PBEsol gives La<sub>4</sub>Ge<sub>2</sub>SSe [Imma] (Imma order with 46% unlike pairs) a relative energy vs. P2/m ordering of -0.262 meV per atom.
MACE-MPA-0 (machine-learned potential) predicts that SrCd<sub>2</sub>YTe<sub>4</sub> [Cmmm] has a relative energy vs. P2/m ordering of -47.36 meV per atom.
MS-B86bl predicts that Cs<sub>2</sub>CaSnO<sub>4</sub> [P1] (remark: doubtful: it includes the strain energy of another functional's geometry) has a relative energy vs. P2/m ordering of -1.541 meV per atom.
PET-OMAD-S (machine-learned potential) gives Y<sub>4</sub>SiGeTe<sub>2</sub> [Imma] (Imma order with 46% unlike pairs) a relative energy vs. P2/m ordering of 2.001 meV per atom.
PBEsol gives LaY<sub>2</sub>ScP<sub>4</sub> [Cmmm] a relative energy vs. P2/m ordering of -33.40 meV per atom.